Computed values

r²SCAN+rVV10 predicts that one HCl molecule in amorphous SiO2 (at one cell's bottleneck, in a ring of 8 Si and 8 O atoms, centred 2.03 Å from the nearest atom of the undisturbed glass, closest contact H to O 1.91 Å) (remark: a learned potential made the glass) has a jump distance of 5.3 Å, a max net atomic shift over the hop (glass atoms only) of 0.5 Å, a single-jump Ea from the less stable side (coarser settings) of 1.07 eV and a diffusion barrier of that individual hop from its more stable site, with coarser settings of 1.62 eV.